At the DFT-r2SCAN level, La5MnPb3 in Pbcm shows a mean atomic volume of 32.4 Å^3/atom.

At the r2SCAN+rVV10 level, tetragonal K2PaUS6 in P4/mmm shows a magnetic moment of 0.00 μB/atom.

At the DFT-r2SCAN level, triclinic NaLi2BP2O8 in P-1 shows a dE_g/dP of 81.7 meV/GPa, a calculated V(dE_g/dV) of -5.28 eV, a calculated hydrostatic deformation potential of the lowest direct gap (dE/d ln V) of -5.28 eV and a bulk modulus (K) of 64.6 GPa.

According to r2SCAN+rVV10, Sn2GeTe3 in Immm has an optical dielectric constant (real part, 633 nm) of -32 and an ε_2 at 633 nm of 40.

According to r2SCAN+rVV10, orthorhombic Ac3GeSe2 in Immm has a calculated band-gap energy of 0.00 eV.

According to DFT-r2SCAN, YPd14Sn in P4/mmm has a mean Bader atomic volume of yttrium of 12.6 Å³, a mean Bader atomic volume of palladium of 16.0 Å³ and a mean Bader atomic volume of tin of 15.4 Å³.

According to DFT-r2SCAN, monoclinic PdAuZn in Cm has an intraband plasma frequency of 6.49 eV, a square root of the mean-square Fermi velocity of 10.9 ×10⁵ m/s, a ρλ of 13.0 ×10⁻¹⁶ Ω m², a minimum unscreened plasma frequency of 4.56 eV, an ω_p,max of 8.16 eV and a ρλ product along the best axis of 8.53 ×10⁻¹⁶ Ω m².

At the DFT-r2SCAN level, monoclinic PdAgGa3 in C2/m shows a mean Bader atomic volume of palladium of 18.1 Å³, a mean Bader atomic volume of silver of 19.8 Å³ and a mean Bader atomic volume of gallium of 15.8 Å³.

According to DFT-r2SCAN, La2Ir in Pnma has a reflectivity for light of wavelength 450 nm of 47 %, a reflectivity for light of wavelength 550 nm of 43 %, a reflectivity for light of wavelength 633 nm of 43 % and a reflectivity for light of wavelength 650 nm of 44 %.

At the DFT-r2SCAN level, YBCO-124 (Ba2YCu4O8) shows an electron occupation of the 2p subshell per oxygen atom of 5.1 and a centre of gravity of the occupied O 2p states with respect to the Fermi energy of -3.17 eV.

According to r2SCAN+rVV10, hexagonal Y6PtBi2 in P-62m has a calculated band-gap energy of 0.00 eV.

At the DFT-r2SCAN level, β-LiAsSe2 shows a mean Bader effective charge Q_B of Li of 0.90 e, a mean Bader effective charge Q_B of As of 0.54 e and a mean Bader effective charge Q_B of Se of -0.72 e.